Computed values

DFT-PBEsol gives monoclinic SnTaNbS4O2 [Cm] a volume of 19.3 Å³/atom.
DFT (LDA) predicts that Zr3Sc2Zn [P4/mmm] has a volume of 20.2 Å³/atom.